Calculated properties

GAM gives a neutral Fe vacancy in Sr2RuFeO6 in C2/m (40-atom cell, from the pure elements) (remark: doubtful: it includes the strain energy of another functional's geometry) an E_f of 4.30 eV.